We ran r²SCAN on BaSn (space group Cmcm, #63) and found that its electrical resistivity due to phonon scattering at 300 K in the direction of highest conductivity, calculated with r²SCAN is 38.81 micro-ohm cm, its ρ<sub>max</sub>/ρ<sub>min</sub> over crystal directions in r2SCAN is 7.85, its electron-phonon resistivity at 77 K in the Ziman approximation is 14.46 micro-ohm cm, its phonon-limited (1/ρ)(dρ/dT) at T = 300 K from r2SCAN is 0.34 % per K, its electron transport lifetime τ<sub>tr</sub> at 300 K (Drude model, r2SCAN) is 26.8 fs and its ħω_p (r²SCAN) is 1.64 eV.
We ran r²SCAN on Be<sub>3</sub>Ni<sub>4</sub>Si (space group Im-3m, #229) and found that its electrical resistivity due to phonon scattering at 300 K in the direction of highest conductivity, calculated with r²SCAN is 13.15 micro-ohm cm, its ρ<sub>max</sub>/ρ<sub>min</sub> over crystal directions in r2SCAN is 1, its phonon-limited resistivity at 77 K from the Ziman formula (r2SCAN) is 1.71 micro-ohm cm, its phonon-limited (1/ρ)(dρ/dT) at T = 300 K from r2SCAN is 0.39 % per K, its electron transport lifetime τ<sub>tr</sub> at 300 K (Drude model, r2SCAN) is 10.3 fs and its ħω_p (r²SCAN) is 6.01 eV.
We ran r²SCAN on Hf<sub>3</sub>Te<sub>2</sub> (space group I4/mmm, #139) and found that its electrical resistivity due to phonon scattering at 300 K in the direction of highest conductivity, calculated with r²SCAN is 42.70 micro-ohm cm.
We ran r²SCAN on Rh<sub>3</sub>W (space group P6<sub>3</sub>/mmc, #194) and found that its electrical resistivity due to phonon scattering at 300 K in the direction of highest conductivity, calculated with r²SCAN is 18.99 micro-ohm cm, its ρ<sub>max</sub>/ρ<sub>min</sub> over crystal directions in r2SCAN is 1.22, its phonon-limited resistivity at 77 K from the Ziman formula (r2SCAN) is 2.75 micro-ohm cm, its phonon-limited (1/ρ)(dρ/dT) at T = 300 K from r2SCAN is 0.372 % per K, its electron transport lifetime τ<sub>tr</sub> at 300 K (Drude model, r2SCAN) is 11.1 fs and its ħω_p (r²SCAN) is 4.53 eV.
We ran r²SCAN on GaNY<sub>3</sub> (space group Pm-3m, #221) and found that its electrical resistivity due to phonon scattering at 300 K in the direction of highest conductivity, calculated with r²SCAN is 27.16 micro-ohm cm, its ρ<sub>max</sub>/ρ<sub>min</sub> over crystal directions in r2SCAN is 1, its phonon-limited resistivity at 77 K from the Ziman formula (r2SCAN) is 3.89 micro-ohm cm, its phonon-limited (1/ρ)(dρ/dT) at T = 300 K from r2SCAN is 0.383 % per K, its electron transport lifetime τ<sub>tr</sub> at 300 K (Drude model, r2SCAN) is 17.1 fs and its ħω_p (r²SCAN) is 3.25 eV.
When Pt5InGe (space group P4/mmm) is calculated with r²SCAN, the electrical resistivity due to phonon scattering at 300 K in the direction of highest conductivity, calculated with r²SCAN is 15.38 micro-ohm cm.
We ran r²SCAN on strontium monohydride (space group P4/nmm, #129) and found that its electrical resistivity due to phonon scattering at 300 K in the direction of highest conductivity, calculated with r²SCAN is 9.79 micro-ohm cm, its ρ<sub>max</sub>/ρ<sub>min</sub> over crystal directions in r2SCAN is 3.09, its phonon-limited resistivity at 77 K from the Ziman formula (r2SCAN) is 2.26 micro-ohm cm, its phonon-limited (1/ρ)(dρ/dT) at T = 300 K from r2SCAN is 0.435 % per K, its electron transport lifetime τ<sub>tr</sub> at 300 K (Drude model, r2SCAN) is 38.0 fs and its ħω_p (r²SCAN) is 3.19 eV.
We ran r²SCAN on BaInSn (space group P3m1, #156) and found that its electrical resistivity due to phonon scattering at 300 K in the direction of highest conductivity, calculated with r²SCAN is 91.10 micro-ohm cm, its ρ<sub>max</sub>/ρ<sub>min</sub> over crystal directions in r2SCAN is 1.21, its electron-phonon resistivity at 77 K in the Ziman approximation is 22.73 micro-ohm cm, its phonon-limited (1/ρ)(dρ/dT) at T = 300 K from r2SCAN is 0.34 % per K, its electron transport lifetime τ<sub>tr</sub> at 300 K (Drude model, r2SCAN) is 5.0 fs and its ħω_p (r²SCAN) is 3.17 eV.
When SrMg3Zn (space group P4/nmm) is calculated with r²SCAN, the electrical resistivity due to phonon scattering at 300 K in the direction of highest conductivity, calculated with r²SCAN is 7.02 micro-ohm cm, the ρ<sub>max</sub>/ρ<sub>min</sub> over crystal directions in r2SCAN is 10.29, the phonon-limited resistivity at 77 K from the Ziman formula (r2SCAN) is 1.69 micro-ohm cm, the phonon-limited (1/ρ)(dρ/dT) at T = 300 K from r2SCAN is 0.359 % per K, the electron transport lifetime τ<sub>tr</sub> at 300 K (Drude model, r2SCAN) is 20.5 fs and the ħω_p (r²SCAN) is 4.88 eV.
When BePt<sub>3</sub> (space group P4/mmm, #123) is calculated with r²SCAN, the electrical resistivity due to phonon scattering at 300 K in the direction of highest conductivity, calculated with r²SCAN is 7.01 micro-ohm cm, the ρ<sub>max</sub>/ρ<sub>min</sub> over crystal directions in r2SCAN is 2.91, the phonon-limited resistivity at 77 K from the Ziman formula (r2SCAN) is 1.72 micro-ohm cm, the relative temperature coefficient of the electron-phonon resistivity, d(ln ρ)/dT, at 300 K is 0.35 % per K, the electron transport lifetime τ<sub>tr</sub> at 300 K (Drude model, r2SCAN) is 10.9 fs and the ħω_p (r²SCAN) is 7.09 eV.
When fluorite-type scandium(II) hydride is calculated with r²SCAN, the electrical resistivity due to phonon scattering at 300 K in the direction of highest conductivity, calculated with r²SCAN is 14.78 micro-ohm cm, the ρ<sub>max</sub>/ρ<sub>min</sub> over crystal directions in r2SCAN is 1, the electron-phonon resistivity at 77 K in the Ziman approximation is 1.08 micro-ohm cm, the phonon-limited (1/ρ)(dρ/dT) at T = 300 K from r2SCAN is 0.44 % per K, the electron transport lifetime τ<sub>tr</sub> at 300 K (Drude model, r2SCAN) is 14.1 fs and the ħω_p (r²SCAN) is 4.84 eV.
We ran r²SCAN on Pd2CuZn (space group Fm-3m) and found that its electrical resistivity due to phonon scattering at 300 K in the direction of highest conductivity, calculated with r²SCAN is 2.70 micro-ohm cm, its ρ<sub>max</sub>/ρ<sub>min</sub> over crystal directions in r2SCAN is 1, its phonon-limited resistivity at 77 K from the Ziman formula (r2SCAN) is 0.47 micro-ohm cm, its phonon-limited (1/ρ)(dρ/dT) at T = 300 K from r2SCAN is 0.355 % per K, its electron transport lifetime τ<sub>tr</sub> at 300 K (Drude model, r2SCAN) is 52.7 fs and its ħω_p (r²SCAN) is 5.86 eV.